O-site vacancy in 1:2 In:Zn amorphous oxide (cation atomic ratio), EF = E_CBM, μ = ½E(O2) by HSE (remark: a learned potential made the glass; not checked against measurements) → standard deviation over samples of the lowest formation energy plus long-range migration barrier (charge +2) 0.32 eV